First-principles data

With transition-state theory on r2SCAN+rVV10, we obtain for the reaction Si-CH3 + H2O → Si-OH + CH4 of one molecule with one Si-CH3 bond in organosilicate glass (SiCOH) with one methyl group to each Si (modelled as Si22C22O33H66) (at one 1.84 Å bond picked for a low transition state, with the attacked Si bonded to 3 O and 1 C, and the leaving C to 3 H and 1 Si at angles of 111°, 111° and 112° to the bond) (remark: not checked against measurements; the glass is a bond-switching model; no tunnelling or back reaction) a log10 of the prefactor in s⁻¹ (including the zero-point term, 900 °C) of 12.2.

Calculations on methoxo(methyl)bis(methylcyclopentadienyl)hafnium adsorbed on a full inhibitor layer of butylphosphonic acid (bound by BuPO3H2 + OH* → PC4H10O3* + H2O; 3.3 per nm²) on amorphous HfO2 with 6.7 OH per nm² (1.19 nm² cell) with ωB97M-V//r2SCAN+rVV10 (remark: not checked against measurements; one patch of a glass that a learned potential made) yield a molecular adsorption energy (negative if bound) of -1.06 eV.

Calculations on Ca/Hf co-doped zinc-blende AlN (4.17% Ca and 4.17% Hf, as fractions of cation sites) (stress-free, one quasi-random Al44Ca2Hf2N48 cell) with HSE06 on r2SCAN+rVV10 geometries (remark: not checked against measurements) yield a highest filled level relative to the wurtzite phase's (aligned at the anions) of 0.58 eV and a lowest empty level relative to the wurtzite phase's (aligned at the anions) of -1.08 eV.

With r2SCAN + Boltzmann transport with a constant mean free path, we obtain for ScAuAl [No. 190] (r2SCAN structure) (remark: this method missed its lab check; so anisotropic that a polycrystal's value can lie far from the mean) an ordinary weak-field Hall coefficient at 295 K (negative if electron-like) (field along a) of 4.45 ×10⁻¹⁰ m³/C, an ordinary weak-field Hall coefficient at 295 K (negative if electron-like) (field along c) of 26.8 ×10⁻¹⁰ m³/C and an ordinary weak-field Hall coefficient at 295 K (negative if electron-like) (averaged over directions) of 11.9 ×10⁻¹⁰ m³/C.